{"compound": "Ga3Co4Cr", "space_group": "#123", "system": "under an applied pressure of 4 GPa", "method": "PBEsol", "near-Fermi-level density of states (DOS, window half-width ≈ 0.2 eV) [states/eV per atom]": 0.659, "spin polarization around the Fermi energy [%]": 62.14, "largest local magnetic moment (spin contribution) [μB]": 1.476, "magnetocrystalline anisotropy energy (positive for an easy axis) [meV/atom]": 0.033, "magneto-crystalline anisotropy energy (MAE) per volume (positive values favour an easy axis) [MJ/m³]": 0.469, "orbital contribution to the magnetic moment of the most magnetic element [μB]": 0.003}
{"compound": "Pd3Ta", "space_group": "#59", "system": "keeping the TaNi3 lattice", "method": "PBEsol", "near-Fermi-level density of states (DOS, window half-width ≈ 0.2 eV) [states/eV per atom]": 0.419, "Voigt–Reuss–Hill shear modulus [GPa]": 193.3, "polycrystalline Young's modulus (Hill) [GPa]": 527.1, "Poisson's ratio ν_H in the Hill approximation": 0.363, "isotropic aggregate V_P [km s⁻¹]": 7.180, "transverse elastic wave velocity in the polycrystal [km s⁻¹]": 3.326}